Calculated properties

At the r²SCAN+rVV10 level, the band of the torsion of OH bonded to Hf (one mode per cell) at the reacting site after the step Hf-O-H* + HfCl4 → Hf-O-HfCl3* + HCl (earlier: HfCl4 binds at O-H and loses Cl as HCl, then H2O replaces the grafted group's Cl with OH, releasing HCl (three times)) on α-cristobalite SiO2(101) with 4.9 single silanols per nm² (1.6 nm² cell) (remark: the product may have lower forms; less sure, as it couples to atoms that were held) shows a share of the named motion in the band of 66 %.
At the r²SCAN+rVV10 level, the band of the antisymmetric deformation of CH3 bonded to N (mixed with the umbrella of CH3 bonded to N; the lower in wavenumber of 2 such; 3 modes per cell) at the reacting site after the step Si-H* + Hf(NEtMe)4 → Si-Hf(NEtMe)3* + HNEtMe on H-terminated Si(111) (one H per surface Si atom) (1.2 nm² surface cell) (remark: the product may have lower forms) shows a share of the named motion in the band of 67 %.